First-principles data

Formula  Space group  System  Method  Remark  Density of states within about 0.2 eV of the Fermi level [states/eV per atom]
W3Mo2  Fmmm, orthorhombic  -  GGA-PBE  -  0.543
Ag3Au  P4/mmm, tetragonal  -  GGA-PBE  -  0.248
CdAu2Sn  F-43m, cubic  using the CdZn2Sn cell parameters  GGA-PBEsol  doubtful  0.363
GeGa2S4  I-4m2  -  GGA-PBE  -  0.223